Calculated properties

* NaThSb2 (Pbcm): r2SCAN, from the Fermi surface mean plasma frequency 2.86 eV
* HfTa2Sb(112) (P42/mmc): r2SCAN+rVV10 work function 3.75 eV
* Pb2I3Cl (Pmn21): HSE06 theoretical least direct gap 3.28 eV, theoretical band gap with spin-orbit coupling 2.33 eV
* Mg5ZnSn6Sb12 (P1): r²SCAN shear modulus 20 GPa, Young's modulus 51 GPa
* Ba2InHO3 (P4/nmm): HSE06 energy of formation -1.90 eV per atom
* Pt3Ga2 (R-3c): PBEsol bulk modulus 180 GPa
* (ClF2)(PF6) (Pcca), (010) facet: r2SCAN+rVV10 ionization potential 10.41 eV
* NaAgI2 (P4/mmm): DD-r2SCANH with spin-orbit coupling excess of the least direct gap over the band gap by DD-r2SCANH 1.01 eV
* MgPdCu2AgBi (Cm): r²SCAN density 9.34 g/cm³, energy above competing phases 163 meV/atom, cohesive energy 3.21 eV/atom, states at Fermi level 0.17 per eV per atom
* Cu2Ta4O11(100) (C2221): r2SCAN+U ionization potential 6.54 eV
* Cs5ScWO4(BO3)2 (P21): r²SCAN bulk modulus 24 GPa
* alpha-SrCN2 (Pnma): r²SCAN theoretical least direct gap 4.61 eV
* CsLaS2 (R-3m), temperature: 300: Boltzmann equation in PET-MAD, on a structure that the potential relaxed and DFT didn't share of the lattice thermal conductivity that is tunnelling between modes at 300 K by the Boltzmann equation in a learned potential 1.88 %, share of the heat-carrying phonons' scattering that is by four-phonon collisions at 300 K by the Boltzmann equation in a learned potential 12.4 %, free path beyond which half of the heat is carried at 300 K by the Boltzmann equation in a learned potential 18.4 nm, lattice thermal conductivity along a at 300 K by the Boltzmann equation in a learned potential 3.39 W/(m K), lattice thermal conductivity along b at 300 K by the Boltzmann equation in a learned potential 3.39 W/(m K), lattice thermal conductivity along c at 300 K by the Boltzmann equation in a learned potential 2.13 W/(m K)
* TlLaSe2 (Fd-3m): r2SCAN+rVV10 density 6.60 g/cm³, energy above competing phases 10 meV/atom, cohesive energy 4.63 eV/atom
* GaAlO3 (R-3): r²SCAN net moment 0.00 μB per atom
* KPrCd2S4 (P-3m1): G0W0 from r2SCAN (remark: 4f levels left out) theoretical excess of the least direct gap over the band gap by G0W0, before the exciton 0.00 eV